DFT results

With DFT-HSE06, we obtain for Na8Al6Si6O25 in P23 a net spin moment of 0.00 Bohr magnetons per atom.
Calculations on intermetallic ThFeAl₄ in Pmma with DFT-r2SCAN yield a net spin moment of 0.00 Bohr magnetons per atom.
With r2SCAN+U, we obtain for Ti2VO4 in C2/m a net spin moment of 0.00 Bohr magnetons per atom.
Calculations on Ba₄Ir₃O₁₀ (barium iridium oxide) in Cmce with DFT-r2SCAN (remark: the magnetic order is undecided) yield a net spin moment of 0.06 Bohr magnetons per atom.